DFT results

Formula  Symmetry  Functional  Remark  Result
Tl3CoCl5  I4/mcm  r2SCAN+U+rVV10  has imaginary modes  largest imaginary phonon frequency -30 1/cm; high-frequency edge of the phonon DOS 333 1/cm; highest LO phonon frequency at Γ 332 1/cm
L12 Cu3Al  Pm-3m  r2SCAN  -  Cu-projected ⟨ωph⟩ 161 1/cm; Al-projected ⟨ωph⟩ 273 1/cm